Calculated properties

formula  space group  system  functional  remark  result
Ti<sub>2</sub>Ta<sub>2</sub>GeSi  #99  -  r2SCAN meta-GGA  -  lattice constant a 3.617 Å; lattice constant c 7.273 Å
FePt<sub>3</sub>  #123  W replacing Fe (W<sub>Fe</sub>), 1 out of 8  DFT (PBEsol)  -  density of states within about 0.4 eV of the Fermi level 0.927 states/eV per atom; spin polarisation near the Fermi level -5.41 %; net spin moment of the cell 4.764 μB; largest spin moment on one atom 3.325 μB
(001) Ir<sub>2</sub>NiO<sub>6</sub> surface  #136  film thickness 13.9 Å  r2SCAN meta-GGA  doubtful  work function 5.69 eV
WMoGe<sub>2</sub>Si<sub>2</sub>  #38  neutral Mo monovacancy (V<sub>Mo</sub>), 36 atoms per supercell  r2SCAN meta-GGA  -  mean outward shift of the defect site's first shell of neighbours -0.045 Å; largest shift of a host atom 0.199 Å
Ca<sub>2</sub>Ir<sub>4</sub>ZnGa<sub>3</sub>  #115  neutral H interstitial (H<sub>i</sub>), 40 atoms per supercell  r2SCAN meta-GGA  -  density of states within about 0.4 eV of the Fermi level 0.356 states/eV per atom
(110) Nb<sub>5</sub>Pd<sub>4</sub>Au surface  #123  film thickness 7.9 Å  DFT-LDA  doubtful: it includes the strain energy of another functional's geometry  surface energy 2.63 J/m2
(110) CdF<sub>2</sub> surface  #136  film thickness 10.8 Å  HSE06 hybrid DFT  -  surface energy 0.43 J/m2
(110) SrO<sub>2</sub> surface  #71  film thickness 9.1 Å  PBEsol+D3(BJ)  doubtful: it includes the strain energy of another functional's geometry  surface energy 0.71 J/m2
Mg<sub>2</sub>PdAu<sub>8</sub>  #12  -  PET-OMAD-S (machine-learned potential)  -  formation energy -0.34 eV/atom
TaMn<sub>2</sub>Ga  #225  -  PBEsol+DMFT  -  largest lasting moment of a d shell in the paramagnet 1.334 μB; largest instantaneous moment of a d shell 2.354 μB
YAu<sub>3</sub>Ga<sub>2</sub>  #2  neutral native Ga interstitial (Ga<sub>i</sub>), 24 atoms per supercell  DFT (PBEsol)  -  largest shift of a host atom 1.675 Å
SrCa5S6  C2/m  (010) surface, 12.1 Å film  r2SCAN meta-GGA  -  calculated smallest direct gap 2.534 eV